First-principles data

r²SCAN predicts that a Zn atom (neighbours O at 1.94, 2.06 and 2.13 Å; H at 1.61 Å; nearest metal Zn at 2.83 Å; 1.61 Å from the defect) at an O vacancy with one H 2.1 Å away (charge -1; as H on metal; the missing O was bonded to 2 Ga and 1 Zn; the metals nearest to the vacant site are Ga at 1.6 Å, Zn at 1.9 Å, Ga at 1.9 Å, Ga at 2.7 Å and Zn at 3.4 Å) in amorphous In-Ga-Zn oxide (In:Ga:Zn = 2:1:1) (remark: not checked against measurements; a learned potential made the glass; it may ionize in a larger cell; metals trap two of the electrons, and in HSE06 such forms are almost never as stable as charge +1; without the cell's charged background, about 0.2 eV higher per unit of positive charge; with the core hole its sign may differ) has an initial-state zinc 1s core-electron binding energy minus its mean value in the film without defects of 0.94 eV and a defect-induced initial-state shift in the Zn 1s binding energy of the same atom of 0.78 eV. r²SCAN predicts that a Zn atom (bonded to 4 O; 2.68 Å from the defect) at interstitial H (charge +1; as a hydroxyl; nearest metals Zn at 2.4 Å, Zn at 2.4 Å, Zn at 2.4 Å, Zn at 2.7 Å and Ga at 2.7 Å) in amorphous Ga-Zn oxide (Ga:Zn = 1:1) (remark: not checked against measurements; a learned potential made the glass; without the cell's charged background, about 0.2 eV higher per unit of positive charge; with the core hole its sign may differ) has an initial-state zinc 1s core-electron binding energy minus its mean value in the film without defects of 0.18 eV and a defect-induced initial-state shift in the Zn 1s binding energy of the same atom of -0.06 eV. r²SCAN gives a Zn atom (bonded to 4 O; to 5 O without the defect; 3.14 Å from the defect) at an O vacancy holding two H (charge 0; as two H on metals; the missing O was bonded to 2 In and 2 Zn; nearest metals Zn at 2.1 Å, In at 2.3 Å, In at 2.5 Å, In at 3.0 Å and Zn at 3.3 Å) in In-Zn-O in the amorphous phase (In:Zn at. ratio 2:1) (remark: not checked against measurements; a learned potential made the glass; includes a lasting rearrangement of the glass; with the core hole its sign may differ) an initial-state zinc 1s core-electron binding energy minus its mean value in the film without defects of -0.04 eV and a defect-induced initial-state shift in the Zn 1s binding energy of the same atom of 0.15 eV. r²SCAN predicts that a Zn atom (bonded to 4 O; 3.91 Å from the defect) at interstitial H (charge -1; as a hydroxyl; nearest metals Zn at 2.4 Å, Ga at 2.6 Å, Zn at 2.6 Å, Ga at 2.7 Å and Zn at 2.8 Å) in non-crystalline In–Ga–Zn oxide with [In]:[Ga]:[Zn] = 1:1:4 (remark: not checked against measurements; a learned potential made the glass; the structure isn't a minimum in HSE06; it may ionize in a larger cell; metals trap two of the electrons, and in HSE06 such forms are almost never as stable as charge +1; includes a lasting rearrangement of the glass; without the cell's charged background, about 0.2 eV higher per unit of positive charge; with the core hole its sign may differ) has an initial-state zinc 1s core-electron binding energy minus its mean value in the film without defects of 0.41 eV and a defect-induced initial-state shift in the Zn 1s binding energy of the same atom of -0.01 eV. r²SCAN gives a Zn atom (bonded to 4 O; 3.15 Å from the defect) at an O vacancy holding two H (charge +2; as one H on metal and a hydroxyl; the missing O was bonded to 3 In and 1 Zn; nearest metals In at 2.2 Å, In at 2.4 Å, Zn at 2.5 Å, In at 3.1 Å and In at 3.2 Å) in amorphous In-Ga-Zn oxide (In:Ga:Zn = 1:3:6) (remark: not checked against measurements; a learned potential made the glass; without the cell's charged background, about 0.2 eV higher per unit of positive charge; with the core hole its sign may differ) an initial-state zinc 1s core-electron binding energy minus its mean value in the film without defects of 0.16 eV and a defect-induced initial-state shift in the Zn 1s binding energy of the same atom of 0.01 eV. r²SCAN predicts that a Zn atom (bonded to 4 O; 2.71 Å from the defect) at an O vacancy (charge +2; the missing O was bonded to 1 In and 3 Zn; nearest metals Zn at 2.3 Å, In at 2.3 Å, Zn at 2.6 Å, Zn at 2.7 Å and Zn at 2.7 Å) in amorphous In-Zn oxide (In:Zn = 1:3) (remark: not checked against measurements; a learned potential made the glass; without the cell's charged background, about 0.2 eV higher per unit of positive charge; with the core hole its sign may differ) has an initial-state zinc 1s core-electron binding energy minus its mean value in the film without defects of 0.15 eV and a defect-induced initial-state shift in the Zn 1s binding energy of the same atom of 0.30 eV. r²SCAN gives a Zn atom (bonded to 4 O; 3.71 Å from the defect) at interstitial H (charge -1; as H on metal; nearest metals Zn at 1.5 Å, Zn at 1.8 Å, Zn at 1.9 Å, Zn at 2.9 Å and Zn at 3.4 Å) in non-crystalline In–Ga–Zn oxide with [In]:[Ga]:[Zn] = 2:1:3 (remark: not checked against measurements; a learned potential made the glass; usually not the lowest form at this charge; includes a lasting rearrangement of the glass; without the cell's charged background, about 0.2 eV higher per unit of positive charge; with the core hole its sign may differ) an initial-state zinc 1s core-electron binding energy minus its mean value in the film without defects of -0.24 eV and a defect-induced initial-state shift in the Zn 1s binding energy of the same atom of 0.10 eV. r²SCAN gives a Zn atom (bonded to 4 O; to 5 O without the defect; 1.99 Å from the defect) at an O vacancy with two H 2.2 and 4.7 Å away (charge +2; as one H on metal and a hydroxyl; the missing O was bonded to 2 In, 1 Ga and 1 Zn; the metals nearest to the vacant site are Zn at 2.0 Å, Ga at 2.1 Å, In at 2.5 Å, In at 2.9 Å and Ga at 3.2 Å) in non-crystalline In–Ga–Zn oxide with [In]:[Ga]:[Zn] = 1:2:1 (remark: not checked against measurements; a learned potential made the glass; without the cell's charged background, about 0.2 eV higher per unit of positive charge; with the core hole its sign may differ) an initial-state zinc 1s core-electron binding energy minus its mean value in the film without defects of 0.02 eV and a defect-induced initial-state shift in the Zn 1s binding energy of the same atom of -0.18 eV. r²SCAN gives a Zn atom (bonded to 4 O; 3.91 Å from the defect) at an O vacancy (charge 0; the missing O was bonded to 1 In and 2 Ga; nearest metals Ga at 1.7 Å, Ga at 1.8 Å, In at 2.6 Å, In at 3.2 Å and Zn at 3.5 Å) in non-crystalline In–Ga–Zn oxide with [In]:[Ga]:[Zn] = 2:3:1 (remark: not checked against measurements; a learned potential made the glass; with the core hole its sign may differ) an initial-state zinc 1s core-electron binding energy minus its mean value in the film without defects of 0.20 eV and a defect-induced initial-state shift in the Zn 1s binding energy of the same atom of -0.17 eV. r²SCAN predicts that a Zn atom (neighbours O at 1.88, 1.93, 2.04 and 2.09 Å; nearest metal Ga at 2.93 Å; 2.67 Å from the defect) at an O vacancy (charge +2; the missing O was bonded to 2 Ga and 1 Zn; nearest metals Ga at 2.0 Å, Ga at 2.3 Å, Ga at 2.6 Å, Zn at 2.7 Å and In at 3.4 Å) in amorphous In-Ga-Zn oxide (In:Ga:Zn = 1:4:1) (remark: not checked against measurements; a learned potential made the glass; includes a lasting rearrangement of the glass; without the cell's charged background, about 0.2 eV higher per unit of positive charge; with the core hole its sign may differ) has an initial-state zinc 1s core-electron binding energy minus its mean value in the film without defects of 0.31 eV and a defect-induced initial-state shift in the Zn 1s binding energy of the same atom of 0.62 eV. r²SCAN gives a Zn atom (neighbours O at 1.85, 1.92 and 1.94 Å; nearest metal Ga at 2.90 Å; 2.46 Å from the defect) at an O vacancy (charge +2; the missing O was bonded to 3 In and 1 Zn; nearest metals In at 2.3 Å, In at 2.3 Å, Zn at 2.5 Å, In at 2.5 Å and Ga at 3.4 Å) in amorphous In-Ga-Zn oxide (In:Ga:Zn = 3:2:1) (remark: not checked against measurements; a learned potential made the glass; includes a lasting rearrangement of the glass; without the cell's charged background, about 0.2 eV higher per unit of positive charge; with the core hole its sign may differ) an initial-state zinc 1s core-electron binding energy minus its mean value in the film without defects of 0.68 eV and a defect-induced initial-state shift in the Zn 1s binding energy of the same atom of 0.53 eV. r²SCAN gives a Zn atom (bonded to 4 O; 3.95 Å from the defect) at an O vacancy (charge 0; the missing O was bonded to 1 Ga and 3 Zn; nearest metals Zn at 1.4 Å, Zn at 1.8 Å, Zn at 1.9 Å, Ga at 3.0 Å and Zn at 3.4 Å) in amorphous Ga-Zn oxide (Ga:Zn = 1:5) (remark: not checked against measurements; a learned potential made the glass; includes a lasting rearrangement of the glass; with the core hole its sign may differ) an initial-state zinc 1s core-electron binding energy minus its mean value in the film without defects of 0.00 eV and a defect-induced initial-state shift in the Zn 1s binding energy of the same atom of -0.15 eV. r²SCAN gives a Zn atom (bonded to 4 O; 3.71 Å from the defect) at an O vacancy with one H 2.3 Å away (charge -1; as H on metal; the missing O was bonded to 1 In and 4 Zn; the metals nearest to the vacant site are Zn at 1.5 Å, Zn at 1.7 Å, Zn at 2.0 Å, Zn at 2.4 Å and In at 2.4 Å) in In-Zn-O in the amorphous phase (In:Zn at. ratio 1:5) (remark: not checked against measurements; a learned potential made the glass; it may ionize in a larger cell; metals trap two of the electrons, and in HSE06 such forms are almost never as stable as charge +1; without the cell's charged background, about 0.2 eV higher per unit of positive charge; with the core hole its sign may differ) an initial-state zinc 1s core-electron binding energy minus its mean value in the film without defects of -0.31 eV and a defect-induced initial-state shift in the Zn 1s binding energy of the same atom of -0.05 eV. r²SCAN predicts that a Zn atom (bonded to 3 O; to 4 O without the defect; 1.92 Å from the defect) at an O vacancy (charge 0; the missing O was bonded to 1 In, 1 Ga and 2 Zn; nearest metals Zn at 1.8 Å, In at 1.9 Å, Zn at 1.9 Å, Ga at 2.5 Å and Zn at 3.4 Å) in non-crystalline In–Ga–Zn oxide with [In]:[Ga]:[Zn] = 1:1:2 (remark: not checked against measurements; a learned potential made the glass; with the core hole its sign may differ) has an initial-state zinc 1s core-electron binding energy minus its mean value in the film without defects of 0.85 eV and a defect-induced initial-state shift in the Zn 1s binding energy of the same atom of 0.66 eV. r²SCAN predicts that a Zn atom (bonded to 4 O; 2.76 Å from the defect) at an O vacancy (charge +2; the missing O was bonded to 2 In and 2 Zn; nearest metals In at 2.1 Å, Zn at 2.2 Å, In at 2.6 Å, Zn at 2.8 Å and In at 3.4 Å) in amorphous In-Ga-Zn oxide (In:Ga:Zn = 5:1:3) (remark: not checked against measurements; a learned potential made the glass; without the cell's charged background, about 0.2 eV higher per unit of positive charge; with the core hole its sign may differ) has an initial-state zinc 1s core-electron binding energy minus its mean value in the film without defects of 0.20 eV and a defect-induced initial-state shift in the Zn 1s binding energy of the same atom of 0.30 eV. r²SCAN gives a Zn atom (bonded to 4 O; 3.29 Å from the defect) at interstitial H (charge -1; as H on metal; nearest metals Ga at 1.5 Å, Ga at 2.6 Å, Ga at 2.8 Å, Ga at 3.1 Å and Zn at 3.1 Å) in Ga-Zn-O in the amorphous phase (Ga:Zn at. ratio 2:1) (remark: not checked against measurements; a learned potential made the glass; usually not the lowest form at this charge; includes a lasting rearrangement of the glass; without the cell's charged background, about 0.2 eV higher per unit of positive charge; with the core hole its sign may differ) an initial-state zinc 1s core-electron binding energy minus its mean value in the film without defects of -0.05 eV and a defect-induced initial-state shift in the Zn 1s binding energy of the same atom of 0.11 eV. r²SCAN gives a Zn atom (bonded to 4 O; 3.65 Å from the defect) at an O vacancy with one H 2.1 Å away (charge -1; as H on metal; the missing O was bonded to 1 Ga and 2 Zn; the metals nearest to the vacant site are Zn at 1.4 Å, Ga at 1.6 Å, Zn at 2.8 Å, Zn at 3.4 Å and Zn at 3.6 Å) in amorphous InGaZnO4 (remark: not checked against measurements; a learned potential made the glass; metals trap two of the electrons, and in HSE06 such forms are almost never as stable as charge +1; without the cell's charged background, about 0.2 eV higher per unit of positive charge; with the core hole its sign may differ) an initial-state zinc 1s core-electron binding energy minus its mean value in the film without defects of 0.26 eV and a defect-induced initial-state shift in the Zn 1s binding energy of the same atom of 0.07 eV. r²SCAN gives a Zn atom (neighbours O at 2.00, 2.02 and 2.06 Å; H at 1.61 Å; nearest metal Zn at 3.07 Å; 1.61 Å from the defect) at an O vacancy with one H 2.4 Å away (charge -1; as H on metal; the missing O was bonded to 2 In and 2 Zn; the metals nearest to the vacant site are In at 1.8 Å, Zn at 2.2 Å, In at 2.4 Å, Zn at 2.4 Å and Zn at 3.5 Å) in amorphous In-Zn oxide (In:Zn = 1:2) (remark: not checked against measurements; a learned potential made the glass; it may ionize in a larger cell; metals trap two of the electrons, and in HSE06 such forms are almost never as stable as charge +1; without the cell's charged background, about 0.2 eV higher per unit of positive charge; with the core hole its sign may differ) an initial-state zinc 1s core-electron binding energy minus its mean value in the film without defects of 0.54 eV and a defect-induced initial-state shift in the Zn 1s binding energy of the same atom of 0.14 eV. r²SCAN gives a Zn atom (bonded to 5 O; to 4 O without the defect; 2.51 Å from the defect) at interstitial H (charge -1; as a hydroxyl; nearest metals Zn at 2.5 Å, Zn at 2.5 Å, In at 2.6 Å, In at 2.9 Å and In at 3.1 Å) in amorphous In-Zn oxide (In:Zn = 1:1) (remark: not checked against measurements; a learned potential made the glass; it may ionize in a larger cell; metals trap two of the electrons, and in HSE06 such forms are almost never as stable as charge +1; includes a lasting rearrangement of the glass; without the cell's charged background, about 0.2 eV higher per unit of positive charge; with the core hole its sign may differ) an initial-state zinc 1s core-electron binding energy minus its mean value in the film without defects of 0.08 eV and a defect-induced initial-state shift in the Zn 1s binding energy of the same atom of 0.04 eV. r²SCAN predicts that a Zn atom (bonded to 4 O; 3.11 Å from the defect) at an O vacancy holding one H (charge +1; as H on metal; the missing O was bonded to 3 In; nearest metals In at 2.0 Å, In at 2.0 Å, In at 2.2 Å, Zn at 3.3 Å and In at 3.6 Å) in amorphous In-Zn oxide (In:Zn = 5:1) (remark: not checked against measurements; a learned potential made the glass; without the cell's charged background, about 0.2 eV higher per unit of positive charge; with the core hole its sign may differ) has an initial-state zinc 1s core-electron binding energy minus its mean value in the film without defects of 0.15 eV and a defect-induced initial-state shift in the Zn 1s binding energy of the same atom of 0.13 eV. r²SCAN predicts that a Zn atom (neighbours O at 1.90, 1.95, 2.01 and 2.11 Å; nearest metal Zn at 3.18 Å; 3.47 Å from the defect) at interstitial H (charge +1; as a hydroxyl; nearest metals Ga at 2.5 Å, Zn at 2.5 Å, Zn at 2.8 Å, Ga at 3.0 Å and Zn at 3.3 Å) in amorphous Ga-Zn oxide (Ga:Zn = 1:2) (remark: not checked against measurements; a learned potential made the glass; includes a lasting rearrangement of the glass; without the cell's charged background, about 0.2 eV higher per unit of positive charge; with the core hole its sign may differ) has an initial-state zinc 1s core-electron binding energy minus its mean value in the film without defects of -0.16 eV and a defect-induced initial-state shift in the Zn 1s binding energy of the same atom of 0.30 eV. r²SCAN gives a Zn atom (bonded to 4 O; 3.26 Å from the defect) at interstitial H (charge +1; as a hydroxyl; nearest metals Ga at 2.6 Å, In at 2.7 Å, In at 2.8 Å, In at 2.9 Å and Zn at 3.3 Å) in non-crystalline In–Ga–Zn oxide with [In]:[Ga]:[Zn] = 5:1:6 (remark: not checked against measurements; a learned potential made the glass; without the cell's charged background, about 0.2 eV higher per unit of positive charge; with the core hole its sign may differ) an initial-state zinc 1s core-electron binding energy minus its mean value in the film without defects of -0.40 eV and a defect-induced initial-state shift in the Zn 1s binding energy of the same atom of 0.09 eV. r²SCAN predicts that a Zn atom (bonded to 4 O; 3.57 Å from the defect) at an O vacancy holding one H (charge -1; as H on metal; the missing O was bonded to 1 In and 2 Zn; nearest metals Zn at 1.8 Å, In at 1.9 Å, Zn at 1.9 Å, In at 3.1 Å and Ga at 3.5 Å) in amorphous In-Ga-Zn oxide (In:Ga:Zn = 3:1:2) (remark: not checked against measurements; a learned potential made the glass; it may ionize in a larger cell; metals trap two of the electrons, and in HSE06 such forms are almost never as stable as charge +1; without the cell's charged background, about 0.2 eV higher per unit of positive charge; with the core hole its sign may differ) has an initial-state zinc 1s core-electron binding energy minus its mean value in the film without defects of 0.10 eV and a defect-induced initial-state shift in the Zn 1s binding energy of the same atom of 0.06 eV. r²SCAN predicts that a Zn atom (bonded to 4 O; to 5 O without the defect; 2.27 Å from the defect) at an O vacancy (charge 0; the missing O was bonded to 2 Ga and 2 Zn; nearest metals Zn at 1.5 Å, Ga at 1.5 Å, Zn at 2.3 Å, Ga at 2.3 Å and Ga at 3.5 Å) in amorphous In-Ga-Zn oxide (In:Ga:Zn = 1:3:2) (remark: not checked against measurements; a learned potential made the glass; with the core hole its sign may differ) has an initial-state zinc 1s core-electron binding energy minus its mean value in the film without defects of 0.66 eV and a defect-induced initial-state shift in the Zn 1s binding energy of the same atom of 0.36 eV.